Simulation summary

## ordered MoS₀.₆Se₁.₄ [Cm]
r²SCAN results
remark: doubtful: it includes the strain energy of another functional's geometry
formation energy from the elements: -0.8 eV atom⁻¹

## MgSr₈Ba₂ [C2/m]
HSE06 results
remark: doubtful: it includes the strain energy of another functional's geometry
formation energy from the elements: 0.0 eV atom⁻¹

## IrSb [P6₃/mmc]
optB86b-vdW results
remark: doubtful: it includes the strain energy of another functional's geometry
formation energy from the elements: -0.2 eV atom⁻¹

## Nb₂Te₃ [C2/m]
LDA results
remark: doubtful: it includes the strain energy of another functional's geometry
formation energy from the elements: -0.5 eV atom⁻¹